Computed values

HSE06-D3(BJ)//r²SCAN+rVV10 predicts that the reaction O-H* + Al(iBu)3 → O-Al(iBu)2* + isobutane (first ligand exchange) on OH-terminated α-cristobalite SiO2(101) with 4.9 OH nm⁻² as single silanols (1.63 nm² cell) has a calculated HOMO–LUMO gap of the thin slab before reaction (including surface states) of 7.75 eV, a position of the slab's highest filled level on the vacuum scale prior to the reaction step of -9.20 eV, an E_LUMO of the slab vs. vacuum (before the step) of -1.44 eV, a calculated HOMO–LUMO gap of the thin slab at the TS (including surface states) of 5.60 eV, a calculated final-state band gap Eg of the thin slab (with surface states, without any gas-phase product) of 5.39 eV and a vacuum-referenced highest occupied level of the reacted slab once any volatile product has desorbed of -6.70 eV.